Computed values

Within DD-PBE0 on HSE06 geometries, a Zr-on-Si substitution neighboring Na in an interstitial position (Zr_Si–Na_i) in alpha-quartz silica (charge 0, spin 1/2, about C1 symmetry, nucleus: O with 1 Si at 1.58 Å and 1 Zr at 1.98 Å, 1.98 Å from the atom with the most spin) (remark: this charge is never the stable one) is found to have a ¹⁷O Fermi contact term of 4.28 MHz, a ¹⁷O anisotropic HFCC A_aniso (A∥ = A_iso + 2A_aniso) of -2.86 MHz, a ¹⁷O quadrupole coupling constant of -2.77 MHz and a net spin within the atom's Voronoi cell of 0.036 electrons.
The recoil ejection of F from the surface of hydroxylated monoclinic HfO2(-111), with 2.3 terminal OH and 2.3 bridging OH per nm², then modified (added HF: 0.8 per nm²) (kick along the outward normal to the F atom, which has 1 F-Hf bond to the surface and lies 0.16 Å below the highest atom, 1.31 nm² cell at 0 K) was studied in r2SCAN+rVV10 on r2SCAN geometries (remark: not checked against measurements), where its rigid dissociation energy for loss of neutral F (no atoms relaxed) equals 7.25 eV.